Simulation summary

| Formula | Symmetry | System | measured | Functional | Remark | E<sub>surf</sub> [J/m²] |
|---|---|---|---|---|---|---|
| Nb15Al3Sn2 | P42/m | (110) surface | - | r²SCAN | - | 2.13 |
| (52-70)-oriented S surface | R-3 | - | - | r2SCAN+D4 | - | 0.16 |
| MgCdAs8 | P-1 | (1-10) surface | - | r2SCAN+rVV10 | - | 0.70 |
| (001)-oriented t-ZrO<sub>2</sub> surface | - | - | ZrO2 (tetragonal, P42/nmc): mean surface energy = 0.9 J/m² (nanostructure, surface enthalpy, nanocrystalline samples, area from XRD crystallite size, oxide melt solution calorimetry) | r²SCAN | - | 1.39 |
| (331)-oriented PdGaAl surface | F-43m | - | - | r²SCAN | - | 1.23 |
| Hg2CdTe2S | Cmc21 | (310) surface | - | r2SCAN+rVV10 | - | 0.28 |
| (221)-oriented Mn<sub>3</sub>Co surface | P4/mmm | - | - | r²SCAN | - | 2.03 |
| (001)-oriented Mg<sub>5</sub>SeS<sub>4</sub> surface | I4/mmm | - | - | r²SCAN | - | 0.39 |
| (001)-oriented CsBiMn<sub>4</sub>Te<sub>3</sub> surface | Amm2 | - | - | r2SCAN+rVV10 | - | 0.21 |
| V9InSn2 | P42/mmc | (101) surface | - | r²SCAN | - | 2.04 |
| (0001)-oriented Ca<sub>2</sub>Ni<sub>7</sub> surface | R-3m | - | - | r²SCAN | - | 1.23 |
| (311)-oriented Cs<sub>2</sub>AgSbCl<sub>6</sub> double perovskite surface | - | - | - | r²SCAN | perhaps lowered by a distortion | 0.21 |